Compound; Space group; Functional; Remark; Formation energy [eV/atom]
ordered In0.5Ga0.5S; Pmn2_1; GGA-PBEsol; -; -0.56
Fe3Pt6Ni2Ag; C2/m; GGA-PBE; -; -0.13
MoFeP; Pnma; GGA-PBEsol; -; -0.72
Ni12AlGeSi2; I4/mmm; SCAN; doubtful: it includes the strain energy of another functional's geometry; -0.41